With r2SCAN, we obtain for Zr3SiO8 in #215 a LTC in the direction of easiest heat flow at 300 K from the phonon Boltzmann equation at the r2SCAN level of 7.43 W/mK.

Calculations on ordered Mg0.5Cd0.5Te in #115 with DD-r²SCANH with spin-orbit coupling yield a calculated band gap of 2.54 eV.

Calculations on BaLaO in P4/nmm with r2SCAN (remark: the magnetic order is undecided) yield a maximum magnetic moment on an individual atom of 0.15 Bohr magnetons, a μ_0M_s of 0.00 T, a Fermi-level spin polarization magnitude of 0.00 % and an energy of the lowest non-ferromagnetic order relative to the ferromagnetic state of -3 meV per magnetic atom.

With r2SCAN, we obtain for PrScSi in #139 a volume per atom of 24.9 Å³/atom.

Calculations on Ca12MgZn5 in #71 with Meep, on r²SCAN yield an image contrast of the mask's dense lines of 95.1 % and a mask-induced best-focus difference between two pitches of 18.0 nm.

With r²SCAN+rVV10, we obtain for MnFeAl in P63/mmc a ratio of the second-largest to the largest principal plasma energy of 1, a solar absorptance of a flat surface of 43 %, a light transmittance τv of a layer of thickness 10 nm under daylight illumination of 26 %, a LSPR quality factor −ε′/ε″ (λ = 633 nm) of 0.00, a reflectance R at λ = 633 nm of 52 % and a ΔR between polarizations at 633 nm of 1 points.

Calculations on Fe3AlSi2 in #191 with r2SCAN yield a volume per atom of 13.5 Å³/atom.

With r²SCAN+DMFT at 600 K with a fixed double counting, we obtain for VFeCo4Ga2 in #123 (double counting: fixed, bands: r2scan, kelvin: 600) a change in resistivity ρ on lowering the assumed scattering rate from Γ to Γ/10 of 18 %, a DMFT power factor in the paramagnetic state at 600 K of 5.8 μW/(cm K²) and an electronic thermal conductivity κe in the paramagnetic state at 600 K from DMFT of 8.2 W/mK.

Calculations on Bi6SeO12 in R-3 with r2SCAN yield a density of 8.81 g/cm^3, a decomposition energy ΔEd (compound minus competing phases) of 103 meV per atom and a crystal binding energy relative to isolated atoms of 3.77 eV/atom.

With r2SCAN, we obtain for OsAl3 in #136 a density of 6.40 g/cm^3, a decomposition energy ΔEd (compound minus competing phases) of 64 meV per atom and a crystal binding energy relative to isolated atoms of 5.18 eV/atom.

With AMSET (on r²SCAN's bands), we obtain for NaAgO in #139 a photodiode electron mobility μn of 54.8 cm²/(V s) and a μh (photodiode) of 2.2 cm²/(V s).

Calculations on B20 PtAl in #198 with r2SCAN yield a K0 of 204 GPa.

With r2SCAN, we obtain for the (001) facet of Tl2HfTe3 in #11 an ionization energy of 3.95 eV.

With anisotropic Eliashberg theory in r²SCAN, we obtain for δ-NiIn in Pm-3m an anisotropic Migdal–Eliashberg critical temperature Tc (r²SCAN, SOC-corrected where applicable) of 0.4 K.

Calculations on Zr2TcCo in #225 with r2SCAN yield an absolute ratio of negative- to positive-Grüneisen mode contributions to thermal expansion at 300 K, calculated with r²SCAN of 0.00 % and an orientationally averaged coefficient of linear thermal expansion αL at 300 K from fully quasiharmonic r²SCAN calculations of 7.4 ppm/°C.

With isotropic Eliashberg theory in r²SCAN, we obtain for Cu7Ge3 in #12 a superconducting critical temperature Tc from the isotropic Eliashberg equations of 0.2 K.